We ran PBE0 on Zn2ScNO2 [No. 36] (fixed Zn2GaNO2 cell) and found that its softest optical mode frequency at q = 0 (negative if unstable) is 108.5 cm⁻¹.
We ran HSE06 hybrid DFT on Cs4BeSb2 [No. 166] and found that its softest optical mode frequency at q = 0 (negative if unstable) is 24.14 cm⁻¹.
When Y3Pt2CuAl3 [No. 189] is calculated with GGA-PBEsol, the softest optical mode frequency at q = 0 (negative if unstable) is 87.11 cm⁻¹, the e-ph resistivity at 300 K (I ∥ ab) is 43.32 μΩ·cm, the phonon-limited resistivity along the c axis at 300 K is 15.82 μΩ·cm, the e-ph coupling constant is 0.408 and the electronic mean free path at T = 300 K is 5.644 nm.
When Zn6S5Se [No. 25] is calculated with r2SCAN meta-GGA, the softest optical mode frequency at q = 0 (negative if unstable) is 55.25 cm⁻¹, the average κ_L at 300 K is 20.74 W m-1 K-1 and the average κ_L at 300 K (isotopically pure) is 21.95 W m-1 K-1.